compound; space group; system; method; result
ordered In0.75Al0.25; #65; -; PET-MAD-S 1.6 (machine-learned potential); softest optical mode frequency at q = 0 (negative if unstable) -32.25 cm⁻¹
AgInTe2O8; #12; -; r2SCAN; softest optical mode frequency at q = 0 (negative if unstable) 51.89 cm⁻¹
cubic Laves phase TaCr2; -; +2% axial strain along [111] at fixed cross-section; PBEsol; softest optical mode frequency at q = 0 (negative if unstable) 144.8 cm⁻¹
Al4NPAs2; #111; -; GFN1-xTB (tight binding); softest optical mode frequency at q = 0 (negative if unstable) 74.61 cm⁻¹
NbCo5; F-43m; at 6 GPa; PET-OMat-S (machine-learned potential); softest optical mode frequency at q = 0 (negative if unstable) 42.06 cm⁻¹
WNi3Ga2; P4/mmm; -; PBEsol; softest optical mode frequency at q = 0 (negative if unstable) 94.43 cm⁻¹
Ba3Sb2O8; #166; -; r2SCAN; "softest optical mode frequency at q = 0 (negative if unstable) -51.85 cm⁻¹; direction-averaged optical dielectric constant 3.483; mean long-wavelength refractive index 1.866; birefringence (ne − no) 0.045"
Pb3Hf2O7; I4/mmm; on the lattice of Ba3Hf2O7; SevenNet-0 (machine-learned potential); softest optical mode frequency at q = 0 (negative if unstable) -114.8 cm⁻¹